Computed values

Q: What does PBE+SOC give for ordered Ba₀.₂₅Ca₀.₇₅ [Fm-3m]?
A: The vL (polycrystal) is 3.266 km/s, the vt (polycrystal) is 1.818 km/s and the Debye temperature derived from elastic moduli is 167.9 K.

Q: What does SevenNet-0 (machine-learned potential) give for the strontium lead tin oxide Sr₂PbSnO₆ [I4/m]?
A: The V/N is 14.6 Å³ per atom.

Q: What does DFT-PBE give for Y3TiO6 [Cm]?
A: The formation enthalpy is -3.34 eV atom⁻¹.

Q: What does DFT-r2SCAN give for the manganese platinum nickel nitride Mn₆PtNiN₂ [P4/mmm]?
A: The lowest Γ-point phonon frequency excluding acoustic modes (imaginary reported as negative) is -164.0 cm^-1.

Task: estimate the DFT-PBEsol result for ordered In₀.₇₅Ga₀.₂₅P [R3m] (-0.8% (0001) biaxial strain).
Answer: a 4.047 Å, c 40.25 Å, mass density 4.694 g/cm^3, mean nearest-neighbour (NN) spacing 2.462 Å, minimum first-shell distance around P 2.352 Å and distance from P to its farthest first-shell neighbor 2.547 Å

Q: What does DFT-PBE give for rock-salt NbC [Fm-3m] (+2.25% biaxial strain in the (001) plane, other dimensions held)?
A: The calculated VBM–CBM gap is 0.00 eV.
As measured, unstrained NbC (NaCl type, Fm-3m) has a band gap of 0 eV (a metal, no gap).

Q: What does DFT-r2SCAN give for Ga₃BAs₃Sb [Cm]?
A: The mass density is 5.396 g/cm^3, the mean nearest-neighbour (NN) spacing is 2.310 Å, the a is 13.15 Å, the b is 3.934 Å, the c is 6.838 Å and the β angle of the conventional unit cell is 99.70 °.

Task: estimate the DFT-PBEsol result for NaMoSO [R3m] (+2% biaxial strain parallel to (0001), zero out-of-plane strain).
Answer: density of states N(E) averaged over approximately EF ± 0.2 eV 0.423 states/eV per atom, mean magnitude of the group velocity on the Fermi surface 4.418 10⁵ m/s, E_strain 8.332 meV atom⁻¹ and direction-averaged in-plane stress σip (positive for tension) 4.819 GPa